Simulation summary

| compound | case | functional | remark | result |
|---|---|---|---|---|
| aluminum nitride (AlN) | substitutional B on the Al site complexed with a native N interstitial, charge 0, spin 1/2, about Cs symmetry, nucleus: N with 1 N at 1.36 Å, 1 B at 1.51 Å and 3 Al at 2.07 to 2.29 Å, part of the defect and with the most spin | r2SCAN on HSE06 geometries | - | ¹⁴N NQCC -4.79 MHz; local spin population from Voronoi analysis 0.572 electrons |
| gallium nitride (GaN) | substitutional Re on the Ga site, charge +2, spin 1, about C3v symmetry, nucleus: N with 4 Ga at 1.93 to 1.96 Å, 3.77 Å from the atom with the most spin, mean of 6 alike | DD-PBE0 on HSE06 geometries | the sign means little, as η is near 1 | ¹⁴N NQCC -0.18 MHz |
| c-boron nitride | substitutional C on the B site complexed with a B vacancy, charge -1, spin 1/2, about Cs symmetry, nucleus: N with 4 B at 1.56 to 1.59 Å, 2.44 Å from the atom with the most spin, mean of 2 alike | r2SCAN on HSE06 geometries | - | ¹⁴N NQCC 0.11 MHz; local spin population from Voronoi analysis 0.040 electrons |